When Pt5Ca (space group #191) is calculated with r2SCAN with spin–orbit coupling (remark: not checked against measurements), the (ħω_p,a)² is 17.0 eV² and the (ħω_p,c)² is 24.1 eV².

We ran r2SCAN+rVV10//rev-vdW-DF2 on Si-terminated IrSi(011) bearing a CH3C adlayer (axes b < a < c) (1.57 nm² surface supercell) (remark: not checked against measurements; the surface itself rearranges; lies above a mixture of thinner and denser layers in rev-vdW-DF2) and found that its mean formation energy per adsorbate at 8.3 per nm², against CH4(g) and H2(g) is 2.65 eV.

We ran transition-state theory with Eckart tunneling on r2SCAN-D4//ωB97X-D3(BJ) on the homogeneous gas-phase protolytic reaction between SiF4 and HCOOH producing SiF3OCHO and HF (remark: the same calculation in ωB97M-V missed its lab check on rates) and found that its log10 k at 100 °C (high-pressure limit, k in cm³ molecule⁻¹ s⁻¹) is -19.9, its log10 k at 200 °C (high-pressure limit, k in cm³ molecule⁻¹ s⁻¹) is -18.7, its log10 k at 300 °C (high-pressure limit, k in cm³ molecule⁻¹ s⁻¹) is -17.9 and its log10 k at 400 °C (high-pressure limit, k in cm³ molecule⁻¹ s⁻¹) is -17.4.

We ran r²SCAN on C incorporated on the O sublattice in A-La2O3 (ground-state configuration in each charge state) (remark: not checked against measurements) and found that its acceptor level (0/-1) above Ev is 2.30 eV, its pressure coefficient of ε(0/-1) − EV is 6 meV/GPa and its d[EC − ε(0/-1)]/dP is -4 meV/GPa.

We ran r2SCAN-D4//ωB97X-D3(BJ) on the gas-phase dissociative ionization e⁻ + Sn(O)Me → SnO + CH3⁺ + 2 e⁻ (remark: not checked against measurements) and found that its 0 K thermochemical threshold energy is 10.77 eV.

When a Zn atom (bonded to 4 O; 3.66 Å from the defect) at interstitial H (charge +1; as a hydroxyl; nearest metals In at 2.6 Å, In at 2.6 Å, In at 2.8 Å, Ga at 3.3 Å and In at 3.3 Å) in amorphous InGaZnO4 is calculated with HSE06 on r2SCAN geometries (remark: such values missed their lab check; a learned potential made the glass), the nuclear quadrupole coupling constant C_Q of ⁶⁷Zn is -31.3 MHz.

We ran optB88-vdW on rev-vdW-DF2 geometries on an ordered monolayer of the thiol C18H38S (R-SH → RS* + H*, R = octadecyl, H* on a surface anion) on bare rutile SnO2(110) (3.11 molecules per nm², 2 per cell) (remark: not checked against measurements; sensitive to the slab's thickness) and found that its reaction energy per molecule relative to the uncoated surface and gas-phase molecules (negative = favorable) is -3.93 eV.

When MoF6 adsorbed on bare molybdenum(110) (1.12 nm² surface unit cell) is calculated with r2SCAN+rVV10, the nearest-neighbor distance from the molecule's F to surface Mo is 2.07 Å, the nearest molecule-to-surface Mo-Mo distance is 3.21 Å, the maximum adsorption-induced Mo–F bond stretching in the molecule is 13 % and the net molecular charge in the adsorbed state (Bader partitioning) is -1.64 e.

When the initial uptake of MoCl5 after the inhibitor bis(dimethylamino)dimethylsilane (100 Pa; a full layer wherever it stays) on W(110) (bare) against a-Si3N4 terminated by NH2 at 4.3 per nm² and NH at 4.3 per nm² (partial pressure of the precursor: 10 Pa) is calculated with transition-state theory on optB88-vdW//r2SCAN+rVV10 (no better than guessing on published processes) (remark: r2SCAN+rVV10 missed its lab check on sticking probabilities; first steps on ideal surfaces, not a film's selectivity; one patch of a glass that a learned potential made; the slab has a lower form; this approach missed its lab check on selectivity; uptake on Si3N4 may be too high; uptake on W(110) may be too high), the base-10 logarithm of the uptake rate on W(110) relative to Si3N4 at 250 °C is 0.0, the base-10 logarithm of the uptake rate on W(110) relative to Si3N4 at 400 °C is 0.0 and the base-10 logarithm of the uptake rate on W(110) relative to Si3N4 at 550 °C is 0.4.

When Sn in place of one Ru atom 3.9 Å below the stepped Ru(10-15) surface is calculated with r2SCAN+rVV10 on rescaled rev-vdW-DF2 geometries (remark: the same calculation in rev-vdW-DF2 missed its lab check on pure metals), the substitution energy referenced to solid α-Sn and solid Ru is 0.57 eV.

We ran DD-PBE0 on HSE06 geometries on the H-N pair (H_i–N_O) in HfSiO4 (space group #141) (charge +1, spin 1/2, about C1 symmetry, nucleus: O with 1 Si at 1.64 Å and 2 Hf at 2.14 to 2.29 Å, 2.64 Å from the atom with the most spin) (remark: this charge is never the stable one) and found that its a_iso(¹⁷O) is -13.1 MHz, its anisotropic ¹⁷O hyperfine coupling constant b (A∥ = a + 2b) is -4.19 MHz, its electric quadrupole interaction constant eQV_zz/h of O-17 is 3.38 MHz and its N↑ − N↓ in the atom's Voronoi cell is 0.024 electrons.

We ran ωB97X-D3(BJ) on gaseous SbCl2(NMe2) (name: dichloro(dimethylamido)antimony) and found that its Hirshfeld charge of the antimony atom is 0.49 e, its least positive Hirshfeld partial charge among the chlorine atoms is -0.21 e, its highest net charge on an individual chlorine atom from Hirshfeld population analysis is -0.18 e and its Hirshfeld (stockholder) charge on the dimethylamido moiety is -0.11 e.